Computed values

Formula	Symmetry	Method	Result
monoclinic MnTi2Te6	C2/m, No. 12	r²SCAN+rVV10	magnetization M 0.4 μ_B/atom
monoclinic ordered Cs0.5Rb0.5InCl2	P2/m, No. 10	r²SCAN+rVV10	m_h* along b 2.0 m₀; effective hole mass along a direction tilted 8° from the c axis 2.9 m₀; hole eff. mass (8° from bc-plane normal) 3.3 m₀
monoclinic PbTiV2O8	Cc, No. 9	r2SCAN	mean Pb Bader volume 22.1 Å3; mean Ti Bader volume 6.8 Å3; mean V Bader volume 7.6 Å3; mean O Bader volume 16.1 Å3
hexagonal TiTa4Se8	P6_3/mmc, No. 194	r2SCAN	magnitude of the Ti spin magnetic moment with spin-orbit coupling 0.80 Bohr magnetons; net spin moment with SOC 0.90 μB per formula unit